DFT results

In the lab, La2O3 (P-3m1) shows an electronic permittivity of 4 (refractive index squared) and a refractive index of 2.03 (at 589 nm).
Task: estimate the PBEsol result for lanthanum sesquioxide [P6/mmm, no. 191].
Answer: frequency of the lowest Γ-point optical mode (negative values denote imaginary frequencies) 73.91 cm⁻¹, mean high-frequency relative permittivity 3.725 and polarization-averaged long-wavelength refractive index 1.930

Q: What does PBE+D3(BJ) give for B6InN7 [Fmm2, no. 42]?
A: The volume is 10 Å³/atom.

Q: What does r2SCAN give for CdSSeZn [R3m, no. 160]?
A: The frequency of the lowest Γ-point optical mode (negative values denote imaginary frequencies) is 46.88 cm⁻¹.

Task: estimate the PET-MAD-S 1.6+D3(BJ) (machine-learned potential) result for Mg3PSb [P3m1, no. 156] (external pressure of 4 GPa).
Answer: volume 21 Å³/atom